Calculations on gaseous CF3C(O)CCOH with PBE0-D3(BJ) yield a shortest C-O distance of 1.200 Å, a max. C-O bond length of 1.28 Å, a shortest C–C bond of 1.200 Å, a d_max(C-C) of 1.55 Å, an O-H internuclear distance of 0.96 Å and a shortest C-F distance of 1.320 Å.